P1 Rh1 Se1 (P2₁3, no. 198) was studied in HSE, where its calculated band gap equals 1.9 eV.
Within r²SCAN, AlF3 (Pm-3m) is found to have a rigidity modulus of 84.3 GPa and a Young's modulus of 210 GPa.
Within GGA-PBE, RbAuTe (Pmma) is found to have a ρ_calc of 5.45 g/cm^3 and a cohesive energy per atom of 2.77 eV atom⁻¹.
Within r2SCAN+U+rVV10, Co2 K1 O3 (Cm, no. 8) is found to have a net spin moment of 0.0 μ_B/atom.